4H-carborundum, 4H structure, mean over crystal directions | HSE06 (partly with r²SCAN force constants) + Boltzmann transport (3- and 4-phonon and isotope scattering) (remark: not checked against measurements) | lattice thermal conductivity at 300 K (free paths limited by boundaries to 20 nm): 33.0 W/(m K) | lattice thermal conductivity at 300 K (free paths limited by boundaries to 100 nm): 98.1 W/(m K) | lattice thermal conductivity at 300 K (free paths limited by boundaries to 1000 nm): 252 W/(m K)
wurtzite aluminium nitride (P6_3mc), gallium dopant on an aluminum site (GaAl), charge state 0, defect concentration 1×10²⁰ cm⁻³, orientational average | HSE06 (partly with r²SCAN force constants) + T-matrix and Boltzmann transport (remark: the same calculation in r2SCAN missed its lab check) | lattice thermal conductivity at 300 K (with only the defect's mass change): 192 W/(m K) | lattice thermal conductivity at 300 K (with only the defect's force-constant change): 329 W/(m K)
cubic carbon (C) (Fd-3m), substitutional cerium (CeC), +2 charge state, excluding phonon scattering by free carriers | HSE06 (partly with r²SCAN force constants) + T-matrix and Boltzmann transport (remark: the same calculation in r2SCAN missed its lab check on dopants that give free carriers; rough, as it's largely extrapolated to long waves; from a small supercell, whose images affect the defect strongly) | lattice thermal conductivity at 300 K (1e21 defects/cm³): 97.1 W/(m K)
zinc-blende InP (F-43m), F on P's site, charge +2, F relaxed off the site, no free-carrier scattering | r²SCAN + T-matrix and Boltzmann transport (remark: this method missed its lab check on dopants that give free carriers; the defect's scattering is probably a little low; rough, as a distortion around the defect is nearly unstable) | lattice thermal conductivity at 300 K (1e17 defects/cm³): 61.5 W/(m K) | lattice thermal conductivity at 300 K (1e18 defects/cm³): 51.0 W/(m K) | lattice thermal conductivity at 300 K (1e19 defects/cm³): 31.7 W/(m K) | lattice thermal conductivity at 300 K (1e20 defects/cm³): 13.6 W/(m K)
beta-Ga2O3 (C2/m), B on Ga's site, tetrahedral Ga site, neutral, B relaxed off the site, 1e20 defects/cm³, axes b < c < a | r²SCAN + T-matrix and Boltzmann transport (remark: this method missed its lab check) | lattice thermal conductivity at 300 K (along a): 12.6 W/(m K) | lattice thermal conductivity at 300 K (along b): 19.8 W/(m K) | lattice thermal conductivity at 300 K (perpendicular to a and b): 15.8 W/(m K)
rutile tin(IV) oxide, titanium dopant on a tin site (TiSn), direction-averaged value for charge-neutral defects | PBEsol (partly with r²SCAN force constants) + T-matrix and Boltzmann transport (remark: the same calculation in r2SCAN missed its lab check) | lattice thermal conductivity at 300 K (1e17 defects/cm³): 38.4 W/(m K) | lattice thermal conductivity at 300 K (1e18 defects/cm³): 38.3 W/(m K) | lattice thermal conductivity at 300 K (1e19 defects/cm³): 37.9 W/(m K) | lattice thermal conductivity at 300 K (1e20 defects/cm³): 34.4 W/(m K) | lattice thermal conductivity at 300 K (1e21 defects/cm³): 21.8 W/(m K)
corundum (aluminum(III) oxide), hydrogen dopant on an oxygen site (HO), orientationally averaged, 1×10²⁰ cm⁻³ defects in the -1 charge state, H displaced on relaxation into an interstitial–vacancy-like pair, without phonon–carrier scattering | PBEsol (partly with r²SCAN force constants) + T-matrix and Boltzmann transport (remark: the same calculation in r2SCAN missed its lab check on dopants that give free carriers) | lattice thermal conductivity at 300 K (with only the defect's mass change): 36.1 W/(m K)
wurtzite zinc monoxide (P6_3mc), tantalum dopant on a zinc site (TaZn), charge state +3, free-carrier scattering neglected, defect concentration 1 × 10²⁰ cm⁻³, directionally averaged | HSE06 (partly with r²SCAN force constants) + T-matrix and Boltzmann transport (remark: the same calculation in r2SCAN missed its lab check on dopants that give free carriers) | lattice thermal conductivity at 300 K (with only the defect's mass change): 34.8 W/(m K)
rhombohedral IGZO (ZnInGaO4) (R3m), hafnium dopant on a zinc site (HfZn), orientationally averaged, ordered configuration, +2 charge state, without scattering by free carriers | HSE06 (partly with r²SCAN force constants) + T-matrix and Boltzmann transport (remark: the same calculation in r2SCAN missed its lab check on dopants that give free carriers; the defect's scattering is probably a little low; the real, disordered material conducts heat much less well) | lattice thermal conductivity at 300 K (1e17 defects/cm³): 25.4 W/(m K) | lattice thermal conductivity at 300 K (1e18 defects/cm³): 25.3 W/(m K) | lattice thermal conductivity at 300 K (1e19 defects/cm³): 24.4 W/(m K) | lattice thermal conductivity at 300 K (1e20 defects/cm³): 19.8 W/(m K) | lattice thermal conductivity at 300 K (1e21 defects/cm³): 11.0 W/(m K)
zincblende Ge0.5Si0.5 (F-43m), oxygen dopant on a germanium site (OGe), host modeled as ordered, neutral charge state, relaxed off-site geometry similar to O_i + neighboring vacancy, 1E20 defects/cc | HSE06 (partly with r²SCAN force constants) + T-matrix and Boltzmann transport (remark: the same calculation in r2SCAN missed its lab check; from a small supercell, whose images affect the defect strongly; the real, disordered material conducts heat much less well) | lattice thermal conductivity at 300 K (with only the defect's mass change): 89.6 W/(m K) | lattice thermal conductivity at 300 K (with only the defect's force-constant change): 33.2 W/(m K)
zincblende gallium(III) antimonide, boron dopant on an antimony site (BSb), 1×10²⁰ cm⁻³ of defects in the -2 charge state, neglecting phonon-carrier scattering | HSE06 (partly with r²SCAN force constants) + T-matrix and Boltzmann transport (remark: the same calculation in r2SCAN missed its lab check on dopants that give free carriers) | lattice thermal conductivity at 300 K (with only the defect's mass change): 29.5 W/(m K)
zinc-blende GaAs (F-43m), Al on Ga's site, neutral, 1e20 defects/cm³ | PBEsol (partly with r²SCAN force constants) + T-matrix and Boltzmann transport (remark: the same calculation in r2SCAN missed its lab check) | lattice thermal conductivity at 300 K (with only the defect's mass change): 32.5 W/(m K) | lattice thermal conductivity at 300 K (with only the defect's force-constant change): 35.6 W/(m K)